First-principles data

Calculations on In2AlP2As (space group P3m1) with DFT-PBEsol (remark: without LO-TO splitting) yield a maximum zone-center phonon frequency (no LO-TO splitting) of 418 cm^-1.